First-principles data

pristine GaAs(110), surface As atom (bonded to Ga, and to 2 O of the adsorbate; 1.4 Å above the adsorbate-free surface's top heavy atom) beside reacted O3 (split into O2 (on As and Ga) and O (on Ga)), adsorbate coverage of 0.74 per nm² / PBEsol ΔSCF on r²SCAN+rVV10 geometries (remark: its lab check passed, but had no case like this; other products may be lower; less sure, as electrons probably drifted into a level that the hole pulls down) / core-level As 3d5/2 binding-energy shift (relative to the substrate's own line) 1.70 eV
clean Rh(111) surface, As atom (bonded to 3 Rh of the surface) of reacted AsH3 (split into As (on Rh) and 3 × H (on Rh)), adsorbate coverage of 1.01 per nm² / PBEsol ΔSCF on r²SCAN+rVV10 geometries (remark: not checked against measurements; other products may be lower) / core-level As 3d5/2 binding-energy shift (relative to As bonded to 3 H in gaseous AsH3, after adding the adsorbate-free surface's work function) -2.97 eV